Calculated properties

model SiOCH: methylated a-SiO<sub>2</sub>, 2.8 Si-CH<sub>3</sub> nm⁻², 1.4 OH nm⁻², reaction O-H* + SiMe3(NHSiMe3) → O-SiMe3* + SiMe3(NH2) (SiMe3(NHSiMe3) = hexamethyldisilazane), 1.45 nm² slab cell, gas phase at 10 Pa by transition-state theory on HSE06-D3(BJ)//r2SCAN+rVV10 (remark: r2SCAN+rVV10 missed its lab check on sticking probabilities; one patch of a glass that a learned potential made; the slab may have a lower form) → activation energy of the reaction from the adsorbed state, from the local Arrhenius slope at 250 °C 0.88 eV, log10 of the first-order rate constant for reaction of the adsorbed species, in s⁻¹, at 250 °C 3.1, lg(k<sub>rev</sub>/s⁻¹), T = 250 °C -0.5, log10 of the reactive sticking probability at 250 °C -5.7